{"compound": "Li2Ga2Ge2Si10Se2S", "space_group": "P-3m1, No. 164", "method": "r2SCAN+rVV10", "theoretical band gap [eV]": 0.30}
{"compound": "ScTi3Sn7SbO16", "space_group": "C2/m, No. 12", "method": "a learned potential, on slabs that it relaxed and DFT didn't", "mean surface energy of the equilibrium shape, from slabs that a learned potential relaxed and DFT didn't [J/m²]": 0.56, "share of the equilibrium shape on its main form of face, from slabs that a learned potential relaxed and DFT didn't [%]": 27, "flatness of the equilibrium shape, from slabs that a learned potential relaxed and DFT didn't": 1.18, "elongation of the equilibrium shape, from slabs that a learned potential relaxed and DFT didn't": 1.89, "sphericity of the equilibrium shape, from slabs that a learned potential relaxed and DFT didn't": 0.87}